| Compound | Symmetry | Case | Method | Remark | Result |
|---|---|---|---|---|---|
| 2H-MoS2 | P6_3/mmc | S vacancy (V_S), net spin 0 μB at charge 0 and 1 μB at charge -1 | HISS | may be a broken-symmetry spin state; such values missed their lab check | structural relaxation energy of the q = 0 state from the atomic positions of the q = -1 state 0.15 eV; Huang–Rhys factor S for relaxation in charge state 0 from the geometry of charge state -1 7.1; accepting-mode phonon energy ħΩ for charge state 0, along the 0/-1 configuration coordinate 22 meV; structural relaxation energy of the q = -1 state from the atomic positions of the q = 0 state 0.14 eV; Huang–Rhys factor S for relaxation in charge state -1 from the geometry of charge state 0 7.0; accepting-mode phonon energy ħΩ for charge state -1, along the 0/-1 configuration coordinate 20 meV |
| gaseous TiCl2(NH2)2 | - | name: diamidodichlorotitanium | binary-encounter-Bethe (BEB) theory on G0W0 levels//ωB97X-D3(BJ) | not checked against measurements | peak value of the total electron ionisation cross-section Q_ion 16.3 Å²; energy of the electron-impact ionisation cross-section maximum 72 eV |
| amorphous In-Ga-Zn oxide (In:Ga:Zn = 2:1:3) | - | O atom (bonded to 1 In, 1 Ga and 2 Zn at 1.89 to 2.18 Å), defect-free, quenched sample 4 | r2SCAN | such values missed their lab check; a learned potential made the glass | ¹⁷O C_Q -2.78 MHz; ηQ 0.17 |
| one Mo atom coadsorbed with 0.25 monolayer of I on Ru(0001) | - | - | r2SCAN+rVV10 | not checked against measurements; the search for paths was incomplete; the slab's magnetism may be an artefact; the added element's arrangement is assumed | lowest hopping diffusion barrier 0.562 eV |
| the reaction Pt(CH3)3(Cp)* → Pt(CH3)3* + (Cp)* on Si-terminated PtSi(011) (axes b < a < c) precovered with 15.8 Si per nm² | - | 1.58 nm² cell | harmonic transition-state theory on rev-vdW-DF2 | this method missed its lab check on clean surfaces' barriers; the search may have missed a lower arrangement of the layer; DFT didn't follow the whole path; may be too fast, as any rise to the separated fragments isn't counted | log10(kf/s⁻¹) at 200 °C 7.8; log10(kf/s⁻¹) at 300 °C 8.5; log10(kf/s⁻¹) at 400 °C 9.0; log10 of the probability of reaction per surface impingement from the gas at 300 °C -4.3 |
| pristine rhodium (111) substrate | - | Co atom (bonded to N and 3 C) of intact adsorbed Co(CO)3(NO), coverage 1.01 per nm² | PBEsol ΔSCF on r2SCAN+rVV10 geometries | its lab check passed, but had no case like this; its calibration, in a metal, may not carry over; at best metastable, as a reacted form is lower; less sure for a transition metal in a compound | Co 2p3/2 binding energy (referenced to the Fermi level, calibrated to one measured line) 779.13 eV |
| reaction Ir(acac)3* → Ir(acac)2* + acac* on Ir(211) precovered with 5.5 CH3 per nm² | - | 1.82 nm² cell, acac: acetylacetonate | optB88-vdW//rev-vdW-DF2 | the same calculation in rev-vdW-DF2 missed its lab check on clean surfaces' barriers; the clean surface's value is doubtful | transition-state energy relative to that on the clean surface, both referenced to the gas phase 3.30 eV |
| hydroxylated (-111) surface of monoclinic ZrO2 with 4.5 bridging OH groups per nm² | - | C atom (bonded to 3 H and C; C-C 1.52 Å) of intact adsorbed GaEt3, coverage 0.75 per nm² | r2SCAN on r2SCAN+rVV10 geometries | a bond of the surface opens | net Bader charge of the carbon atom in the ground state 0.00 e; Bader charge on core-ionised C, counting the hole's positive charge -1.08 e; adsorbate Bader electron gain in the core-hole state (overstates charge transfer) 0.11 |
| amorphous 1:1:2 indium-gallium-zinc oxide | - | O atom (bonded to 2 Ga and 1 Zn; 2.91 Å from the defect) at interstitial H (charge -1; as a hydroxyl; nearest metals Zn at 2.4 Å, Zn at 2.5 Å, Zn at 2.5 Å, Ga at 2.5 Å and Zn at 2.9 Å) | r2SCAN | not checked against measurements; a learned potential made the glass; it may ionize in a larger cell; metals trap two of the electrons, and in HSE06 such forms are almost never as stable as charge +1; without the cell's charged background, about 0.2 eV higher per unit of positive charge; with the core hole its sign may differ | initial-state contribution to the O 1s binding energy shift from the average over O atoms in the defect-free film 0.36 eV; ΔEB(O 1s, initial state) with respect to the same site in the defect-free cell 0.04 eV |
| cubic Y2O3 | Ia-3 | vacancy of O next to a vacancy of Y, charge -2, spin 1/2, on the Y site with 6 O at a mean 2.28 Å, about C1 symmetry, nucleus: Y with 5 O at 2.11 to 2.34 Å, 3.7 Å from the atom with the most spin | HSE06 | hardly checked against measurements for such a metal; the orbital term is left out, and may be large; the isotropic part lacks core polarization | ⁸⁹Y isotropic hyperfine coupling constant -31.4 MHz; A_dip(⁸⁹Y) (A∥ = A_iso + 2A_dip) -3.70 MHz |
| e⁻ + TaCl4(hexafluoroacetylacetonate) → TaCl4 + rearranged hexafluoroacetylacetonate⁺ + 2 e⁻ in the gas phase | - | hfac: hexafluoroacetylacetonato | r2SCAN-D4//ωB97X-D3(BJ) | not checked against measurements | minimum energy thermochemically required for the reaction at 0 K 14.37 eV |
| tungsten substituting for zinc together with added hydrogen near the amorphous Al2O3/amorphous InGaZn4O7 interface | - | 0.0 Å into the amorphous Al2O3 from interface 1 | r2SCAN | one site in one model; shallow levels aren't counted; the passivant doesn't stay bonded at the defect; its depth differs with its charge | most stable defect charge state with the Fermi energy at the amorphous InGaZn4O7 valence-band edge 5 e; equilibrium charge state at EF = EC in a-InGaZn4O7 4 e |
| AlN | - | Ti–H complex (Ti_Al–H_i), charge +1, spin 1/2, about Cs symmetry, nucleus: H with 1 N at 1.03 Å, part of the defect, 3.16 Å from the atom with the most spin | DD-PBE0 on HSE06 geometries | this charge is never the stable one | A_iso(¹H) -7.83 MHz; ¹H anisotropic hyperfine constant b (A∥ = a + 2b) 2.49 MHz; local spin population from Voronoi analysis 0.006 electrons |
| defect complex of an oxygen vacancy and an added sulfur atom near the a-HfO2/a-InGaZn4O7 heterointerface | - | 0.2 Å into the amorphous HfO2 from interface 1 | r2SCAN | one site in one model; the passivant doesn't stay bonded at the defect; the defect moves or rebonds away from this site; includes a wider rearrangement of the stack; an unsure charge correction; its depth differs with its charge; the same calculation in HSE06 missed its lab check | (+6/+4) charge transition level above the VBM of amorphous InGaZn4O7 1.31 eV |
| amorphous 1:2:1 indium-gallium-zinc oxide | - | O atom (neighbours Ga at 1.79 Å (which has 4 O), In at 2.03 Å (4 O), Zn at 2.12 Å (4 O); 2.84 Å from the defect) at interstitial H (charge -1; as H on metal; nearest metals Ga at 1.7 Å, In at 2.1 Å, Zn at 3.5 Å, Ga at 3.6 Å and Ga at 3.8 Å) | r2SCAN | not checked against measurements; a learned potential made the glass; usually not the lowest form at this charge; includes a lasting rearrangement of the glass; without the cell's charged background, about 0.2 eV higher per unit of positive charge; with the core hole its sign may differ | initial-state contribution to the O 1s binding energy shift from the average over O atoms in the defect-free film -0.38 eV; ΔEB(O 1s, initial state) with respect to the same site in the defect-free cell -0.74 eV |
| MoSi2 | I4/mmm | Si–vacancy pair on the Mo sublattice | RPBE + transition-state theory with r2SCAN vibrations | the same calculation in r2SCAN missed its lab check on diffusion in compounds; a lower path may exist | base-10 logarithm of the point-defect diffusivity (cm²/s) at 300 °C for migration within the basal plane -35.3 |
| C on Si's site near the interface of nitrided SiO2 on 4H-SiC(11-20) | - | 2.3 Å into the 4H-SiC from interface 1 | TASK | one site in one model; a metastable level in HSE06; the same calculation in HSE06 missed its lab check | ε(0/-1) − E_VBM, 4H-SiC 2.85 eV |
| TaN(001)/m-HfO2(001)/TaN(001) stack | - | Ta atom (bonded to 1 C at 1.95 Å and 4 N at 2.05 to 2.70 Å; bonded to the added C; 0.3 Å outside the electrode's outer plane) at C on O's site (2.2 Å into the monoclinic HfO2(001) from the electrode's outer plane) in a stack | r2SCAN | one small model of the interface; the stack has a lower, rebuilt form | ground-state net Bader charge on the tantalum atom 1.90 e |
| cubic In2O3 | - | Hf–Zn complex (Hf_In–Zn_In), charge 0, on the In site with 6 O at 2.13 to 2.23 Å and the In site with 6 O at 2.18 Å, atom: Hf with 6 O at 2.03 to 2.19 Å, part of the defect | HSE06 ΔSCF on r2SCAN geometries | such values missed their lab check, which had only other elements; the frozen core may make Hf's shifts 10 to 20% too large | Hf 4f BE shift referenced to the hafnium-on-indium defect with charge +1 -0.50 eV |
| GaN | P6_3mc | In replacing Ga at an edge-type threading dislocation with an a-type Burgers vector, Burgers vector 1/3⟨11-20⟩, line along [0001], glide plane (1-100), core structure: 8 ring, one defect per 10.4 Å of line | r2SCAN | - | nearest-neighbour distance of In in the bulk, charge state 0 2.11 Å; Löwdin partial charge of In in the bulk for the 0 charge state 0.99 e; relaxation volume Ω_rel in the bulk for charge state 0 7.5 Å³ |
| amorphous In-Ga-Zn oxide (In:Ga:Zn = 1:3:6) | - | O atom (bonded to 1 Ga and 2 Zn; 3.86 Å from the defect) at interstitial H (charge +1; as a hydroxyl; nearest metals Zn at 2.4 Å, Zn at 2.4 Å, Zn at 2.5 Å, Ga at 2.6 Å and Zn at 2.6 Å) | r2SCAN | such values missed their lab check; a learned potential made the glass | ¹⁷O C_Q 3.24 MHz; ηQ 0.76 |
| ordered Hf0.5Zr0.5O2 | Pc | Mg–H complex (Mg_Hf–H_i), polar orthorhombic phase, Hf and Zr in alternate (001) planes, charge 0, spin 1/2, about C1 symmetry | PBEsol on HSE06 geometries | this charge is never the stable one | N↑ − N↓ summed over all H atoms 0.00 electrons; N↑ − N↓ summed over all Hf atoms -0.01 electrons; N↑ − N↓ summed over all Mg atoms 0.00 electrons; N↑ − N↓ summed over all O atoms 1.03 electrons; N↑ − N↓ summed over all Zr atoms -0.02 electrons |
| amorphous Ga2O3 | - | Ga atom (bonded to 4 O at 1.84 to 1.96 Å), defect-free, quenched sample 5 | HSE06 on r2SCAN geometries | such values missed their lab check; a learned potential made the glass | quadrupole interaction constant C_Q of the ⁷¹Ga nucleus 16.9 MHz |
| adsorbed N atom on the bare (100) surface of ZrN | - | coverage 0.73 per nm² | RPBE | the same calculation in r2SCAN+rVV10 missed its lab check | adsorption energy (negative if bound) -4.26 eV; energy of adsorption from half an isolated N2 molecule 0.81 eV |
| aqueous Si(SiH3)3–Cl + F⁻ reaction (Si–Cl scission, cluster model of Si after halogen etching) | - | 2 further explicit waters, etchant at 1 mol/L, associative path | ωB97M-V/SMD//B3LYP-D4 | this method missed its lab check; no saddle was found, so a constrained structure stands in for it | ΔE(TS2, Si–Cl cleavage) relative to separated reactants -100.1 kJ/mol |
| Ge | Fd-3m | Ti dopant on the Ge lattice site at the Shockley partial with 30° between its line and Burgers vector, Burgers vector 1/6⟨112⟩, line along ⟨110⟩, glide plane (111), core structure: glide set, with its core atoms paired along the line, one defect per 16.1 Å of line | HSE06 on r2SCAN geometries | the same calculation in r2SCAN missed its lab check in Si; an electronic state is unsure | binding energy to the dislocation (positive = attractive) at a Fermi level 0.11 eV above the VBM 0.88 eV; binding energy to the dislocation (positive = attractive) at a Fermi level 0.61 eV above the VBM 0.65 eV |
| gas-phase addition reaction of OsO4 with HF giving OsO3(OH)F | - | - | PBE0-D3(BJ)//ωB97X-D3(BJ) | not checked against measurements | enthalpic barrier at 298 K from infinitely separated reactants along the singlet reaction path 82.1 kJ/mol |
| W | Im-3m | ordered substitutional alloy with Pt occupying 1/16 of the W sites, neutral W15Pt cell of symmetry Pm-3m, in tension along [100], other stresses relaxed | r2SCAN | - | relative change in volume ΔV/V0 under 15% tensile strain 3.8 %; relative change in volume ΔV/V0 under 16.2% tensile strain 3.8 %; relative change in volume ΔV/V0 under 17.5% tensile strain 3.7 % |
| a-InGaO (In:Ga = 2:1) | - | O atom (bonded to 4 In; 2.97 Å from the defect) at an O vacancy (charge 0; the missing O was bonded to 4 In; nearest metals In at 1.8 Å, In at 2.1 Å, In at 2.3 Å, In at 2.7 Å and Ga at 3.7 Å) | LAK on r2SCAN geometries | such values missed their lab check; a learned potential made the glass | ¹⁷O C_Q -3.58 MHz |
| protonolysis reaction SiH3Br(g) + H2(g) → SiH4(g) + HBr(g) | - | - | CCSD(T)//ωB97X-D3(BJ) | the same calculation in ωB97M-V missed its lab check on activation energies; its basis overbinds saddles with such heavy atoms, so the barrier is probably too low | enthalpic barrier at 298 K from infinitely separated reactants along the singlet reaction path 229.8 kJ/mol |
| isolated slab of 2 cation layers cleaved from bulk rutile SnO2 (P42/mnm) along the (110) plane | - | bare | r2SCAN+rVV10 | not checked against measurements | effective coordination number (ECN) in cation layer 1 from the surface, top and bottom averaged 5.3 |
| HfO2 (polar orthorhombic, No. 29) doped with Si and Ce on 6.25% and 6.25% of the cation sites respectively | - | stress-free, one quasi-random Hf28Si2Ce2O64 cell, uniform polarization reversal through the tetragonal structure | HSE06 on r2SCAN+rVV10 geometries | not checked against measurements; the tetragonal structure is distorted; the reversed state isn't stable | Eb to reach the tetragonal phase 9.1 meV per formula unit |